Computed values

Cd2SeTe [P3m1], (11-20) surface plane, 8.9 Å film
functional: DFT-PBEsol
electron affinity (EA): 4.1 eV

Ba2Sn [Pnma], (010) surface plane, 11.1 Å film
functional: DFT-HSE06
electron affinity (EA): 2.0 eV

MoSeTe [R3m], two-dimensional structure, 2 layers
functional: HSE06@PBE
remark: doubtful
electron affinity (EA): 4.3 eV

In2NP [P3m1], (11-20) surface plane, 3.9 Å film
functional: WC
electron affinity (EA): 3.6 eV

Ga2Al2P3As [Cm], (010) surface plane, 9.8 Å film
functional: DFT-PBE
electron affinity (EA): 4.4 eV

ε-GaSe, two-dimensional structure, 2 layers
functional: r2SCAN+D3(BJ)
electron affinity (EA): 3.7 eV
lab value: GaSe (phase not stated): electron affinity 3.35 eV

Ba2SnO4 [I4/mmm], (001) surface plane, 6.7 Å film
functional: WC
electron affinity (EA): 0.6 eV

HfTiS4 [P2/m], sheet, 1 layer
functional: DFT (LDA)
electron affinity (EA): 5.9 eV

W3S5Se, neutral tungsten monovacancy (V_W) (next to 5 S and 1 Se) in a sheet, 27-atom cell
functional: DFT-PBE
remark: doubtful
electron affinity (EA): 5.1 eV

Ge4SSe3, neutral selenium monovacancy (V_Se) (site 2 of 3) in a sheet, 32-atom cell
functional: DFT-PBE
electron affinity (EA): 3.6 eV

α-CdP2, (010) surface plane, 11.0 Å film
functional: PBE+D3(BJ)
electron affinity (EA): 3.9 eV

alpha-cristobalite SiO2, (001) surface plane, 8.8 Å film
functional: PW91
electron affinity (EA): 3.8 eV
lab value: SiO2 (amorphous): electron affinity 0.9 eV (298 K)